Simulation summary

With HSE06, we obtain for a chromium interstitial defect in InAl$_3$P$_4$ [P$\bar{4}$3m, no. 215] (atomically ordered alloy) (remark: a lower state may be missing; a charge may not be stable; this method missed its lab check) a highest thermodynamically stable charge state of 2 e.
With DD-RSH-CAM, we obtain for interstitial Mg in Ga7AlAs8 [F-43m] (an ordered alloy) (remark: a further charge may be stable; a lower state may be missing; this method missed its lab check) a highest thermodynamically stable charge state of 2 e and a minimum stable charge state of 0.00 e.